When Li$_8$SeS$_3$O$_{16}$ (P1, triclinic) is calculated with DFT (PBE) (remark: doubtful: it includes the strain energy of another functional's geometry), the mixing enthalpy with respect to P21/c Li$_2$SO$_4$ and P21/c Li$_2$SeO$_4$ is 2.049 meV/atom.